| Compound | System | Method | Remark | Result |
|---|---|---|---|---|
| Co at the coincidence interface of Ru(0001) with bcc Ta(110) | one solute atom per 0.76 nm², matched at 6:5 surface cells, rotated by 19.5°, Ta strained by 0.2% and -1.8% | r2SCAN meta-GGA | this method missed its lab check; an idealized interface, with no sites tried inside the Ta; the conductor would break within itself first | effect of solute on work of separation, per solute atom, Rice-Wang (positive = cohesion-enhancing, negative = embrittling), Ta-side fracture surface carrying the solute -0.09 eV; areal change in interface separation energy caused by the solute, solute left on the Ta surface -0.02 J/m² |
| gas-phase reaction BiH2(OMe) → BiH2 + OMe | - | CCSD(T)//PBE0-D3(BJ) | not checked against measurements | bond-breaking enthalpy at 298 K 233.5 kJ/mol |